Computed values

La<sub>3</sub>PdAl<sub>3</sub>Si<sub>2</sub> (P31m), Sn on the Si site (SnSi), 1 in every 12 substituted by GGA-PBEsol -> density of states within about 0.4 eV of the Fermi energy 0.490 states/eV per atom
TaWMoP<sub>3</sub> (R3), Cr on the W site (CrW), 1 in every 4 substituted by rMS-RPBEl -> density of states within about 0.4 eV of the Fermi energy 0.465 states/eV per atom
Zr<sub>3</sub>W<sub>2</sub> (Fmmm) by HSE -> density of states within about 0.4 eV of the Fermi energy 1.074 states/eV per atom
Co3NiGe8 (C2), neutral Ge interstitial, 36-atom cell by GGA-PBEsol -> density of states within about 0.4 eV of the Fermi energy 0.360 states/eV per atom